First-principles data

Li2SnN2 (space group P-3m1)
functional: r2SCAN
E_form: -0.38 eV per atom

SnO2 (space group Imm2)
functional: an optimally tuned hybrid with spin-orbit coupling
calculated electronic band gap: 2.87 eV
experiment: SnO2 (P42/mnm): band gap = 3.64 eV

titanium vanadium oxide (Ti4VO5) (space group C2/m, #12), nonmagnetic calculation
functional: r2SCAN
ρ: 5.11 g/cm³
atomization energy per atom: 6.41 eV per atom
D(EF): 0.36 per eV per atom

manganese titanium fluoride (MnTiF8) (space group Imm2, #44)
functional: r2SCAN+U
volume per atom: 12.1 Å3/atom

manganese cobalt nickel arsenide (Mn3CoNi2As3) (space group Imm2, #44)
functional: r2SCAN
E_form: -0.36 eV per atom

ThCr2Si2-type Ru2BaAs2
functional: PBE
magnetic moment: 0.00 μB per atom

MgSiF6 (space group P312, #149)
functional: HSE06
calculated electronic band gap: 10.13 eV

calcium beryllium oxide (CaBe2O3) (space group Aea2, #41)
functional: r2SCAN
magnetic moment: 0.00 μB per atom

Li3Fe5Mo2O10 (space group P-1)
functional: r2SCAN+U
calculated direct band gap: 1.26 eV

PrMg5Pt3 (space group Amm2)
functional: r2SCAN, from the Fermi surface
⟨ωp⟩: 4.24 eV

EuO2C2N2 (space group Fdd2, #43)
functional: r2SCAN+U, with Eu²⁺ and U = 5 eV
Eg (r2SCAN+U, 4f electrons included): 3.30 eV

lithium yttrium selenide (LiYSe2) (space group I4_1/amd, #141)
functional: r2SCAN
magnetic moment: 0.00 μB per atom